Within DFT-PBE, AsIInSc (P6̄m2) (at 3 GPa) is found to have an average DOS within approximately ±0.2 eV of the Fermi level of 0.508 states/eV per atom.
Within SevenNet-l3i5 (machine-learned potential), VFe2Al (Fm-3m) (-1% biaxial strain in the (110) plane) (remark: without LO-TO splitting) is found to have a highest-frequency Γ mode without LO–TO splitting of 373 1/cm.
Within rev-vdW-DF2, H12CuSnN2O6 (P-1) is found to have a formation enthalpy of -0.87 eV/atom.
Within PBE+U, MnO₆Ru₂ (R3̄m) is found to have a lattice parameter along the a axis of 9.702 Å and a unit cell dimension c of 10.66 Å.